DFT results

Crystal & Method & Remark & Formation energy (against Al(CH3)2Cp(g)) [eV] & E$_{form}$ (ref. Al(s), CH$_{4}$(g), H$_{2}$(g)) [eV] \\
\hline
Al(CH3)2Cp adsorbed on Al-terminated RuAl(100) & optB88-vdW//rev-vdW-DF2 & the same calculation in rev-vdW-DF2 missed its lab check & -1.66 & 5.19 \\